- fluorinated α-phase Al2O3(0001), 5.1 terminal and 5.1 bridging fluorine atoms per square nanometre, recoil ejection of Al from the surface, 0 K, 1.37 nm² cell, one trajectory: Al kicked outward along the normal with 24.94 eV, 5 Al-O and 1 Al-F bonds to the surface, 3.24 Å below the topmost atom: r²SCAN molecular dynamics sphere-integrated magnetic moment on the Al after 78.66 fs 0.00 μB, sphere-integrated magnetic moment on the Al after 87.36 fs 0.00 μB
- wurtzite Al0.75Sc0.25N doped with Hf (6.25% of cation sites), charge-compensated by cation vacancies (2.08% of cation sites), (0001) film, +2% biaxial strain, one Al32Sc12Hf3N48 SQS: r²SCAN+rVV10 average Bader charge per N atom -2.29 e
- (2×1)-reconstructed Ge(100) surface with each dimer atom capped by a single H, band of the antisymmetric N-C stretch of CH3 bonded to N (one mode per cell) at the reacting site after the step Ge-H* + SiMe3(NMe2) → Ge-NMe2* + SiHMe3, cell area 1.3 nm²: rev-vdW-DF2 (remark: the product may have lower forms) average length of the stretching bonds 1.457 Å
- reaction Ru(dmbd)(CO)3* → Ru(CH3C(CH2)C(CH2)CH2)(CO)3* + H* on Ru(10-15) precovered with 1.2 dmbd per nm², 1.69 nm² cell, dmbd: 2,3-dimethylbutadiene: harmonic transition-state theory on rev-vdW-DF2 (remark: this method missed its lab check on clean surfaces' barriers; may be too fast, as any rise to the separated fragments isn't counted) log10 γ (reaction probability per gas-phase collision with the surface, no blocking by the layer, 300 °C) 0.0
- bare Pd(111) substrate, ordered monolayer of the phosphonic acid C12H27O3P (R-PO(OH)2 → RPO3H* + ½ H2, R = dodecyl), 3.81 molecules/nm², 1 per cell: BEEF-vdW on rev-vdW-DF2 geometries (remark: this kind of calculation missed its lab check; r2SCAN+rVV10's magnetism here may be an artefact; such changes were mostly too negative) Φ_coated − Φ_uncoated -0.98 eV
- monolayer WS2 on a polar monolayer of α-In2Se3, √7×√7 on 2×2 cells, rotated by 19°, the polar layer strained to fit, the polar layer's dipole away from WS2, which lies on its sixfold side: optB86b-vdW (remark: not checked against measurements; sensitive to the choice of valence shells) interlayer cohesive energy 18.60 meV Å⁻², vertical separation between the closest atomic planes of neighboring layers 3.250 Å
- the aqueous cleavage of the Si-H bond of Si(SiH3)3-H (a cluster model of silicon) by HF, 1 further explicit water, etchant at 1 mol/L, direct path with no adduct: ωB97M-V/SMD//B3LYP-D4 (remark: this method missed its lab check) contribution of the gas-phase electronic energy to Δ‡G at T = 25 °C 181.1 kJ mol⁻¹, solvation part of ΔG_act (continuum model, T = 25 °C) -69.2 kJ mol⁻¹, contribution of the zero-point energy change to the free energy of activation at 25 °C 0.1 kJ mol⁻¹, ΔH_therm contribution to ΔG‡(25 °C) 0.6 kJ mol⁻¹, entropy term (-TΔS) of the free energy barrier at 25 °C 40.9 kJ mol⁻¹
- an intermediate of the gas-phase ligand exchange NbCp(CO)4 + AlCl3 → NbCl(CO)4 + AlCpCl2, singlet, with both the old and the new bonds: ωB97X-D3(BJ) entropy difference ΔS vs. free reactants (298 K, 1 bar) -183.7 J/(mol K), length of the additional Nb-Cl bond between the two reactants 2.69 Å, Nb–Cl Mayer BO (additional inter-reactant bond) 0.42, sum of Hirshfeld atomic charges Σq over the fragment from reactant 1 0.08 e
- amorphous indium-gallium oxide (2:1 In:Ga), In atom (bonded to 6 O at 2.08 to 2.56 Å), no defects, quench #3: HSE06 on r²SCAN geometries (remark: such values missed their lab check, which had only other elements; a learned potential made the glass) QCC C_Q for In-115 -190 MHz
- hydroxylated m-ZrO2(-111) at a bridging OH coverage of 4.5 nm⁻², N atom (bonded to 2 C and Ti, and to Zr of the surface; N-C 1.47 Å, N-Ti 2.00 Å, N-surface Zr 2.44 Å) of intact adsorbed Ti(NMe2)4, adsorption density 0.75 nm⁻²: HSE06 ΔSCF on r²SCAN+rVV10 geometries (remark: not checked against measurements; a bond of the surface opens) N 1s core-level shift (CLS) referenced to N bonded to 2 C and Ti in a free Ti(NMe2)4 molecule 0.07 eV
- zero-bias junction of w-Al0.67Sc0.33N(0001) with Ti-terminated TiN(111) on both sides, 8 cation planes thick, ordered alloy with zigzag chains of the rarer cation, rock-salt TiN strained to fit the film, abrupt single-domain model, with Sc in place of all the outermost cations at its top interface, polarized toward the top interface: TASK on r²SCAN+rVV10 geometries (remark: the same calculation in HSE06 missed its lab check; the electrode is strained by up to 5.6%) electron Schottky barrier height with polarization pointing away from the interface 0.80 eV, electron Schottky barrier height with polarization pointing toward the interface 1.81 eV, φBp at the interface where P points from the electrode into the film 3.14 eV, hole barrier height for polarization directed toward the interface 2.14 eV
- the reaction CH3N(CH3)CH2CH2NCH2* → CH3N(CH3)CH2CH2N* + CH2* on Co/Si-terminated CoSi2(110): r²SCAN+rVV10//rev-vdW-DF2 (remark: not checked against measurements) reaction energy for separately adsorbed reactants and products -0.98 eV
- amorphous Ga-Zn oxide (Ga:Zn = 5:1), O atom (bonded to 3 Ga; 3.15 Å from the defect) at interstitial H (charge +1; as a hydroxyl; nearest metals Ga at 2.4 Å, Ga at 2.5 Å, Ga at 2.5 Å, Zn at 3.0 Å and Ga at 3.1 Å): r2SCAN meta-GGA (remark: such values missed their lab check; a learned potential made the glass) C_Q(¹⁷O) 6.52 MHz, EFG asymmetry parameter η 0.51
- amorphous In-Ga-Zn oxide (In:Ga:Zn = 1:2:1), Zn atom (bonded to 4 O; 3.46 Å from the defect) at an O vacancy holding one H (charge +1; as H on metal; the missing O was bonded to 1 In, 1 Ga and 1 Zn; nearest metals Ga at 1.8 Å, Zn at 2.3 Å, In at 2.6 Å, Ga at 3.2 Å and Zn at 3.3 Å): HSE06 on r²SCAN geometries (remark: such values missed their lab check; a learned potential made the glass; the sign means little, as η is near 1) ⁶⁷Zn NQCC (C_Q) -20.3 MHz
- bare Mo(110), C atom (in C2H6NSi; bonded to 3 H and N; one of 2 alike) of reacted SiH3(NMe2) (split into C2H6NSi (on Mo) and 3 × H (on Mo)), coverage 0.89 per nm²: r²SCAN ΔSCF on r²SCAN+rVV10 geometries (remark: its lab check passed, but had no case like this; other products may be lower; the hole is probably overscreened in this small cell; a charge-transfer final state, so the main line may lie higher) binding energy of the C 1s photoemission line (zero at the Fermi level, calibrated using one measured line) 285.81 eV
- AlN2Ti (I41/amd, no. 141), S interstitial defect (S_i), most stable, S-for-N kick-out, S surrounded by 3 Al + 3 Ti + 2 N, host N relaxed off lattice sites, reservoir S2(g): r2SCAN meta-GGA (remark: not checked against measurements; the small cell strains the interstitial, raising its energy) E_sol (no ZPE) 5.61 eV, ZPE-corrected solution energy 5.67 eV
- wurtzite GaN, vacancy-Sc pair (VN–ScGa), charge +2, spin 1/2, about Cs symmetry, nucleus: N with 4 Ga at 1.90 to 1.98 Å, 3.73 Å from the atom with the most spin, mean of 4 alike: PBEsol on HSE06 geometries isotropic part of the nitrogen-14 hyperfine tensor 5.85 MHz, axial part b of the ¹⁴N hyperfine interaction (A∥ = a_iso + 2b) 1.68 MHz, ¹⁴N NQCC 0.66 MHz, spin-up minus spin-down electron count in the atom's Voronoi cell 0.034 electrons
- β-Ga2O3:Se (C2/m) with [Se] = 1.6×10²¹ cm⁻³ (4.17% of the Ga sites), periodic supercell, dopant charge state q = 0, site next to 4 O, undoped r2SCAN cell parameters, site point group m, SOC not included: TASK on r²SCAN geometries (remark: not checked against measurements; another form is close in energy, and other methods may prefer it) Se contribution to the conduction band minimum 1.2 %, Ec(minority spin) − Ec(majority spin) 0.017 eV
- product complex of the gas-phase reaction Al(CH3CH(CH3)O)(CH3)2 + Si(OH)3(Si(OH)3) → Al(CH3CH(CH3)O)(Si(OH)3)(CH3) + Si(OH)3(CH3), singlet; second reactant: a molecular model of an oxygen vacancy, which is an Si-Si bond; surface modeled: silica: PW6B95-D3(BJ)//ωB97X-D3(BJ) (remark: not checked against measurements) H_rel (298 K, separated reactants as zero) -143.8 kJ mol⁻¹
- the gas-phase protolysis SnCl2 + CH3SH → Sn(CH3S)Cl + HCl: r²SCAN-D4//ωB97X-D3(BJ) molar reaction enthalpy ΔrH at T = 298 K 30.8 kJ mol⁻¹
- amorphous In-Ga-Zn oxide (In:Ga:Zn = 2:1:2), Zn atom (bonded to 5 O at 1.98 to 2.25 Å), defect-free, quenched sample 6: r2SCAN meta-GGA (remark: such values missed their lab check; a learned potential made the glass) ⁶⁷Zn NQCC (C_Q) 14.9 MHz, EFG asymmetry parameter η 0.39
- fluorinated (-111) facet of m-HfO2 carrying 18.3 F per square nanometre, ligand transfer F* + PCl3 → Cl* + PFCl2, which hands Cl to a top Hf atom (originally bonded to 5 F and 3 O), 1.31 nm² surface cell: HSE06-D3(BJ)//r²SCAN+rVV10 (remark: not checked against measurements; the starting site has a lower form; the surface is metastable, as it has a lower form) E_ads of the reactant prior to reaction (more negative = stronger binding) -0.67 eV, ΔE from separated reactants to adsorbed products, prior to desorption 0.07 eV, ΔE_rxn (separated reactants → separated products, lowest-energy surface configuration found) 0.05 eV
- Ga2O3 in the amorphous state, Ga atom (bonded to 5 O at 1.89 to 1.96 Å), no defects, quench #8: HSE06 on r²SCAN geometries (remark: such values missed their lab check; a learned potential made the glass) gallium-71 quadrupolar coupling C_Q -18.2 MHz
- polar o-HfO2 with 12.5% of the cations replaced by Y and 3.12% of the O sites left vacant as compensation, uniform switching through the tetragonal structure, (001) film, ε_biax = 0%, one quasirandom Hf28Y4O62 cell: HSE06 on r²SCAN+rVV10 geometries (remark: not checked against measurements; the tetragonal structure is distorted) energy barrier for polarization reversal 37.2 meV per formula unit